Computed values

Formula  Symmetry  System  Theory  Remark  Highest Γ-point phonon frequency [1/cm]
BiCuOSe  P4/nmm, tetragonal  -3% biaxial (110) strain at constant perpendicular cell length  PBEsol  without LO-TO splitting  466